Within DFT-PBEsol, the band of the Si-C stretch of CH3 bonded to Si (mixed with the wag of SiH2 bonded to C and Si; one mode per cell) at the reacting site after the step SiH3CH3(g) → SiH2CH3* + H* (at the two atoms of one dimer (bare Si and bare Si)) on clean Si(001)-(2×1) surface (2.4 nm² cell) (remark: not checked against measurements; the product may have lower forms) is found to have an infrared intensity (per cell, field normal to the surface) of 12 km/mol.